{"compound": "monoclinic V5S8", "space_group": "C2/m, monoclinic", "system": "Ga dopant on a S site (site 2 of 3), 12.5% Ga doping", "method": "DFT-PBEsol", "density of states within about 0.4 eV of the Fermi level [states/eV per atom]": 0.627, "spin polarisation near the Fermi level [%]": 12.10, "net spin moment of the cell [μB]": 1.549, "largest spin moment on one atom [μB]": 1.363}
{"compound": "triclinic Mg13Ag2", "space_group": "P-1, triclinic", "system": "In dopant on an Ag site, site fraction 1/6", "method": "DFT-HSE06", "density of states within about 0.4 eV of the Fermi level [states/eV per atom]": 0.314}
{"compound": "tetragonal Rh3Ni", "space_group": "I4/mmm, tetragonal", "system": "neutral Rh on the Ni site, 32-atom host supercell", "method": "DFT-r2SCAN", "density of states within about 0.4 eV of the Fermi level [states/eV per atom]": 1.227, "spin polarisation near the Fermi level [%]": -11.01, "net spin moment of the cell [μB]": 12.49, "largest spin moment on one atom [μB]": 0.939}
{"compound": "Ti4Nb2Mo", "system": "(001)-oriented slab, approximately 12 Å in thickness, {11-20}-oriented in the parent hexagonal frame, vanadium in place of the outermost niobium", "method": "DFT-HSE06", "computed band gap [eV]": 0.00}
{"compound": "tetragonal Sc2ZrAlC", "space_group": "P4/mmm, tetragonal", "method": "DFT-HSE06", "density of states within about 0.4 eV of the Fermi level [states/eV per atom]": 0.321}
{"compound": "orthorhombic Sc3GaAlN5", "space_group": "Imm2, orthorhombic", "method": "DFT-HSE06", "volume [Å³ per atom]": 10.4}
{"compound": "monoclinic Sn2BiSbSe5", "space_group": "Cm, monoclinic", "system": "(010) surface, thickness t = 5.8 Å", "method": "DFT-PBEsol", "electron affinity [eV]": 3.68}
{"compound": "orthorhombic Au5Cu3Ni", "space_group": "Fmm2, orthorhombic", "method": "EAM (force field)", "bulk modulus [GPa]": 142}
{"compound": "tetragonal TaV2Ga", "space_group": "P4/mmm, tetragonal", "system": "Sn dopant on a Ga site, 12.5% Sn doping", "method": "DFT (LDA)", "density of states within about 0.4 eV of the Fermi level [states/eV per atom]": 0.894}
{"compound": "rhombohedral NiCu3Al", "space_group": "R3m, rhombohedral", "method": "DFT-PBEsol", "elastic constant C33 [GPa]": 289.9, "elastic constant C44 [GPa]": 58.06, "largest spin moment on one atom [μB]": 0.116, "Poisson's ratio (Hill average)": 0.328, "longitudinal speed of sound in a polycrystal [km/s]": 5.529, "transverse speed of sound in a polycrystal [km/s]": 2.798}
{"compound": "monoclinic HfZrSe2Te2", "space_group": "Pm, monoclinic", "system": "ultrathin sheet, 1L nanosheet", "method": "rVV10", "computed band gap [eV]": 0.00}
{"compound": "CdGaBiTe", "space_group": "R3m", "method": "DFT-r2SCAN", "volume [Å³ per atom]": 33.6}